DFT results

| crystal | symmetry | functional | remark | result |
|---|---|---|---|---|
| orthorhombic BiCd2O2(AsO4) | Cmc21, No. 36 | r²SCAN | signs depend on the cell's orientation | piezoelectric coefficient d15 -0.1 pC/N; piezoelectric coefficient d24 14.1 pC/N; piezoelectric coefficient d31 -1.7 pC/N; piezoelectric coefficient d32 -14.0 pC/N; piezoelectric coefficient d33 4.7 pC/N |
| CdCl2-type NiCl2 | R-3m | r²SCAN+U+rVV10 | - | magnetic moment per atom 0.00 Bohr magnetons per atom |